First-principles data

[r2SCAN] YNi₄Pt [#65]: absorption of a small sphere in water (400 to 700 nm) = 15 μm²/μm³, absorption of a small sphere in water (700 to 1350 nm) = 4.1 μm²/μm³